Computed values

ordered ZnTe₀.₅S₀.₅ [#26] by OFR2 (remark: doubtful: it includes the strain energy of another functional's geometry) => excess enthalpy over a mechanical mixture of P63mc ZnS and P63mc ZnTe 42.08 meV/atom